DFT results

* trigonal NbW₆CN₆ [#156]: optB86b-vdW average DOS within approximately ±0.4 eV of the Fermi level 0.432 states/eV per atom
* cubic PtCu₃ [#221], Fe_Cu, 1 in 24: LDA+SOC average DOS within approximately ±0.4 eV of the Fermi level 0.490 states/eV per atom, total magnetization of the cell 3.837 Bohr magnetons, largest local magnetic moment (spin contribution) 2.958 Bohr magnetons, maximum absolute local orbital moment 0.032 Bohr magnetons
* Ti4GaC2 [Cmcm], neutral Ti vacancy (14-fold site), 42-atom cell: HSE06 hybrid DFT average DOS within approximately ±0.4 eV of the Fermi level 0.378 states/eV per atom
* TiRu3O8 [P2/m], neutral Ti-on-Ru antisite (site 2 of 2), 48-atom cell: DFT (PBEsol) average DOS within approximately ±0.4 eV of the Fermi level 0.641 states/eV per atom
* tetragonal LaPt₃Sb [#107], neutral Va_Pt (9-fold site), 25-atom cell: r2SCAN+SOC average DOS within approximately ±0.4 eV of the Fermi level 0.539 states/eV per atom
* tetragonal Y₂MnAuC [#123]: SOGGA average DOS within approximately ±0.4 eV of the Fermi level 0.666 states/eV per atom, largest local magnetic moment (spin contribution) 2.828 Bohr magnetons
* monoclinic Ca₄Ru₂CoIrSn₈ [#8]: r2SCAN meta-GGA average DOS within approximately ±0.4 eV of the Fermi level 0.481 states/eV per atom, excess enthalpy over a mechanical mixture of Amm2 Ca₂RuIrSn₄ and Amm2 Ca₂RuCoSn₄ 0.035 meV atom⁻¹
* tetragonal CaCrMnP₂ [#119]: DFT (PBEsol) average DOS within approximately ±0.4 eV of the Fermi level 0.658 states/eV per atom, DOS spin polarization near EF -3.41 %, largest local magnetic moment (spin contribution) 1.681 Bohr magnetons
* tetragonal CaRh₂GeP [#107], In_Ge, 20% In: HSE06 hybrid DFT average DOS within approximately ±0.4 eV of the Fermi level 0.310 states/eV per atom
* Ir2RhAl3 [P4/mmm], neutral Al-on-Ir antisite, 24-atom cell: OFR2 average DOS within approximately ±0.4 eV of the Fermi level 0.343 states/eV per atom
* orthorhombic Ca₂MgPt₄Ge₃ [#21], neutral Va_Pt (site 2 of 3), 30-atom cell: vdW-DF2 average DOS within approximately ±0.4 eV of the Fermi level 0.477 states/eV per atom
* orthorhombic BaPd₂InAl [#67], Sr_Ba, 1 in 6: DFT (PBEsol) average DOS within approximately ±0.4 eV of the Fermi level 0.523 states/eV per atom
* α′-Ag3In [Pm-3m], Li substituting for In, 1 in 8: DFT (PBEsol) average DOS within approximately ±0.4 eV of the Fermi level 0.287 states/eV per atom
* Hf3Rh2In3 [P31m], Zn substituting for In, 1 in 18: r2SCAN+SOC average DOS within approximately ±0.4 eV of the Fermi level 0.427 states/eV per atom
* rhombohedral Cu₄Al₃ [#148]: HSE06 hybrid DFT average DOS within approximately ±0.4 eV of the Fermi level 0.142 states/eV per atom
* tetragonal Ca₂AuZn₄Si₃ [#115], Zr_Ca, 1 in 8: DFT (PBEsol) average DOS within approximately ±0.4 eV of the Fermi level 0.260 states/eV per atom